First-principles data

elementary step SiH3CH3* → CH3* + SiH3* on Ti5Si3(0001) with mixed Si/Ti termination; rev-vdW-DF2 (remark: the program warned about an electronic state; it probably has a faster way to split); length of the breaking C-Si bond in the transition state: 3.13 angstrom; magnitude of the imaginary vibrational wavenumber at the saddle point, slab kept rigid: 31 cm-1; net Bader charge on the adsorbate in the activated complex: -1.17 e; ZPE correction to Ea,fwd: -0.06 eV
the reaction SiI3CH2CHCH2* → CH2CHCH2* + SiI3* on Si-terminated CoSi2(111); rev-vdW-DF2; length of the breaking C-Si bond in the transition state: 2.48 angstrom; magnitude of the imaginary vibrational wavenumber at the saddle point, slab kept rigid: 274 cm-1; net Bader charge on the adsorbate in the activated complex: -0.88 e; ZPE correction to Ea,fwd: -0.04 eV
SiCH2CHCH2(ads) → CH2CHCH2(ads) + Si(ads) on Ni-terminated δ-Ni2Si(100) (axes b < a < c); rev-vdW-DF2; length of the breaking C-Si bond in the transition state: 2.52 angstrom; magnitude of the imaginary vibrational wavenumber at the saddle point, slab kept rigid: 238 cm-1; net Bader charge on the adsorbate in the activated complex: 0.12 e; ZPE correction to Ea,fwd: -0.07 eV
the reaction cyclo[C(CH3)(SiH3)CHCHCHCH]* → (MeCp)* + SiH3* on Si-terminated PtSi(011) (axes b < a < c); rev-vdW-DF2; length of the breaking C-Si bond in the transition state: 2.47 angstrom; magnitude of the imaginary vibrational wavenumber at the saddle point, slab kept rigid: 324 cm-1; net Bader charge on the adsorbate in the activated complex: -0.75 e; ZPE correction to Ea,fwd: -0.09 eV
elementary step SiCH3* + * → CH3* + Si* on Mo(110); rev-vdW-DF2; length of the breaking C-Si bond in the transition state: 2.20 angstrom; magnitude of the imaginary vibrational wavenumber at the saddle point, slab kept rigid: 206 cm-1; net Bader charge on the adsorbate in the activated complex: -0.47 e; ZPE correction to Ea,fwd: -0.08 eV
reaction SiCH3* + H* → CH4* + Si* on Si-terminated MnP-type RhSi(011) (axes b < a < c); rev-vdW-DF2; length of the breaking C-Si bond in the transition state: 2.17 angstrom; TS C···H distance (bond formation): 1.45 angstrom; magnitude of the imaginary vibrational wavenumber at the saddle point, slab kept rigid: 1116 cm-1; net Bader charge on the adsorbate in the activated complex: 0.37 e; ZPE correction to Ea,fwd: -0.06 eV
the reaction SiCl3CH3* → CH3* + SiCl3* on Si-terminated C54-TiSi2(111); rev-vdW-DF2; length of the breaking C-Si bond in the transition state: 2.68 angstrom; magnitude of the imaginary vibrational wavenumber at the saddle point, slab kept rigid: 262 cm-1; net Bader charge on the adsorbate in the activated complex: -0.52 e; ZPE correction to Ea,fwd: -0.08 eV
the reaction SiH2CH3* → CH3* + SiH2* on Ni(111); rev-vdW-DF2; length of the breaking C-Si bond in the transition state: 2.38 angstrom; magnitude of the imaginary vibrational wavenumber at the saddle point, slab kept rigid: 178 cm-1; net Bader charge on the adsorbate in the activated complex: 0.28 e; ZPE correction to Ea,fwd: -0.02 eV
cyclo[C(CH2CH3)(SiCl)CHCHCHCH]* decomposition to adsorbed ethylcyclopentadienyl and SiCl* over Ni/Si-terminated NiSi(111); rev-vdW-DF2; length of the breaking C-Si bond in the transition state: 2.90 angstrom; magnitude of the imaginary vibrational wavenumber at the saddle point, slab kept rigid: 30 cm-1; net Bader charge on the adsorbate in the activated complex: -0.86 e; ZPE correction to Ea,fwd: -0.03 eV